When Ca2MnO4 (I4/mmm) is calculated with r2SCAN+U, the in-plane (ab) hole effective mass is 2.7 mₑ and the c-axis hole effective mass is 0.98 mₑ. When IrZrLa₂As₂O₂ (P4̄m2) is calculated with r2SCAN, the incompressibility is 95 GPa. We ran HSE06 on 4H-MnBaO₂ and found that its theoretical VBM–CBM gap is 2.54 eV. When Sn₂IrBa (Cmcm) is calculated with r2SCAN, the ρλ figure of merit along the worst transport axis is 33.6 ×10⁻¹⁶ Ω m². When Pd7ZnP2Te2 (I4/mmm) is calculated with r2SCAN, the interband contribution to ε_2 at 0.5 eV is 59, the interband contribution to ε_2 at 0.75 eV is 37, the interband contribution to ε_2 at 1 eV is 41, the interband contribution to ε_2 at 1.25 eV is 38, the interband contribution to ε_2 at 1.5 eV is 30 and the interband contribution to ε_2 at 2 eV is 23. We ran r2SCAN+rVV10 on Mg₂Rb₃Br₂Cl₅ (I4/mmm) and found that its linear pressure coefficient of E_g is 156 meV/GPa, its theoretical band gap volume deformation potential is -4.43 eV, its theoretical change in the smallest direct energy gap per unit volumetric strain is -4.48 eV and its B is 28.3 GPa. We ran r2SCAN on Bi₅Pd₆Ca₃ (Immm) and found that its interband contribution to ε_2 at 3 eV is 11 and its interband contribution to ε_2 at 5 eV is 6.7. We ran r2SCAN+U on RuCoAsO₆ (P3̄1c) and found that its 4p-projected electron count per As site in the occupied bands is 1.1, its occupied As 4p band center relative to the valence band maximum is -6.36 eV, its 2p-projected electron count per O site in the occupied bands is 4.9 and its occupied O 2p band center relative to the valence band maximum is -3.67 eV. When ScBaGe (P4/nmm) is calculated with r2SCAN, the 5d-projected local density of states at the Fermi level per eV per barium atom is 0.51, the 3d-projected local density of states at the Fermi level per eV per scandium atom is 0.52, the 4s-projected local density of states at the Fermi level per eV per germanium atom is 0.005 and the 4p-projected local density of states at the Fermi level per eV per germanium atom is 0.055. We ran r2SCAN on Hf₂CrMg₃N₆ (C2/m) and found that its average volume per atom is 10.6 Å3/atom. When NpFr₂O₃ (Cmc2₁) is calculated with r2SCAN+rVV10, the effective mass of electrons is 7.10 mₑ. We ran r2SCAN on GaCu₁₁ (Cmmm) and found that its E_f is -0.03 eV atom⁻¹. When K2LiEuCl6 (Fm-3m) is calculated with r2SCAN+rVV10, the avg. Bader charge (K) is 0.90 e, the avg. Bader charge (Li) is 0.91 e, the avg. Bader charge (Eu) is 1.98 e and the avg. Bader charge (Cl) is -0.78 e. When zinc selenite (ZnSeO₃) (Pnma) is calculated with r2SCAN, the avg. Bader charge (Zn) is 1.41 e, the avg. Bader charge (Se) is 2.08 e and the avg. Bader charge (O) is -1.16 e. We ran r2SCAN+rVV10 on YEr₂Tl₃S₆ (C2/m) and found that its effective mass of electrons is 0.92 mₑ. When WTa₂ (P3̄m1) is calculated with r2SCAN, the principal EFG component V_zz at the Ta site is 0.58 ×10²¹ V/m², the EFG asymmetry parameter η at the Ta site is 0.00, the unsigned quadrupole coupling constant (QCC) of Ta is 44.7 MHz, the highest ν_NQR(Ta) is 9.57 MHz, the principal EFG component V_zz at the W site is 0.86 ×10²¹ V/m² and the EFG asymmetry parameter η at the W site is 0.00. When SnMgP (C2/m) is calculated with HSE06, the theoretical minimum direct band gap is 0.29 eV, the theoretical E_g (with SOC) is 0.12 eV and the theoretical E_g^dir (with SOC) is 0.12 eV. We ran r2SCAN+rVV10 on C₁₄H₁₆N₂O₆S₂ (P2₁/c) and found that its 2p-projected electron count per N site in the occupied bands is 3.7, its occupied N 2p band center relative to the valence band maximum is -5.57 eV, its 3p-projected electron count per S site in the occupied bands is 2.7 and its occupied S 3p band center relative to the valence band maximum is -4.22 eV. When Co₃Hf₂Si₄ (Cmce) is calculated with r2SCAN, the density of states at the Fermi level is 0.45 per eV per atom. We ran r2SCAN+rVV10 on Rb2NpPuS4 (P2/m) and found that its E_f is -1.95 eV atom⁻¹. When Co₂TlSbCl₈ (C2/m) is calculated with r2SCAN+U+rVV10 shifted to the HSE06 gap, the direct-transition absorption onset at α = 1 × 10⁴ cm⁻¹ is 3.63 eV, the theoretical absorption edge offset above E_g is 0.02 eV, the direct-transition absorption onset at α = 10 × 10⁴ cm⁻¹ is 3.66 eV, the 589 nm absorption coefficient due to k-conserving transitions is 0.00 per μm and the theoretical maximum power conversion efficiency of a 0.5 μm thick solar cell from direct absorption is 0.8 %. When Zn₆PdCa₂ (P3̄m1) is calculated with r2SCAN, the CIELAB lightness is 91, the color coordinate a* is -3, the b* (CIELAB color) is 5 and the CIELAB chroma C* is 6. We ran HSE06 on YMnRuSi2 (I-4m2) and found that its theoretical VBM–CBM gap is 0.00 eV. When Li2Mn(AsO4)(CO3) (P21/m) is calculated with r2SCAN+U shifted to the HSE06 gap, the refractive index at 589 nm in a direction 14° from the a axis is 1.68, the refractive index n_b at 589 nm is 1.79 and the 589 nm refractive index for polarization 16° off the c-axis is 1.87. When La3Ni2Ga4 (C2/m) is calculated with r2SCAN, the principal EFG component V_zz at the Ni site is -2.09 ×10²¹ V/m², the EFG asymmetry parameter η at the Ni site is 0.86, the unsigned quadrupole coupling constant (QCC) of Ni is 8.19 MHz and the highest ν_NQR(Ni) is 4.57 MHz. When CsRb2Sn2F7 (C2/m) is calculated with r2SCAN, the effective electron mass at 3° to the c direction is 0.53 mₑ, the electron effective mass along the b axis is 0.93 mₑ and the electron effective mass m* along a direction tilted 3° from the reciprocal axis a* is 1.0 mₑ. When In₂SiF₈ (C2/m) is calculated with r2SCAN+rVV10, the D_calc is 4.30 g cm⁻³. When AlCo₂Y (Pmma) is calculated with r2SCAN, the real permittivity ε′ at 633 nm is 0.02 and the imaginary permittivity ε″ at 633 nm is 22. When Ga₆Fe₆Er (Immm) is calculated with r2SCAN, the avg. Bader charge (Er) is 1.53 e, the avg. Bader charge (Fe) is -0.09 e and the avg. Bader charge (Ga) is -0.16 e. We ran r2SCAN on LuRu2 (P63/mmc) and found that its principal EFG component V_zz at the Lu site is -0.38 ×10²¹ V/m², its EFG asymmetry parameter η at the Lu site is 0.00, its unsigned quadrupole coupling constant (QCC) of Lu is 32.5 MHz and its highest ν_NQR(Lu) is 6.96 MHz. We ran r2SCAN on Al₃Ga₂Y₂ (C2/m) and found that its intraband plasma frequency is 3.63 eV, its rms band velocity at the Fermi level is 5.09 ×10⁵ m/s, its product of resistivity and mean free path is 20.5 ×10⁻¹⁶ Ω m², its lowest plasma frequency ω_p is 2.92 eV, its largest principal value of ω_p is 4.21 eV and its resistivity–mean free path product along the best axis is 14.8 ×10⁻¹⁶ Ω m². We ran r2SCAN on AlCuFe₂ (I4/mmm) and found that its real permittivity ε′ at 633 nm is -6.7 and its imaginary permittivity ε″ at 633 nm is 16.